r²SCAN+rVV10 gives ordered InSe₀.₇₅S₀.₂₅ [P6₃mc, hexagonal] (remark: without LO-TO splitting) an ω_max(Γ) of 270 cm-1.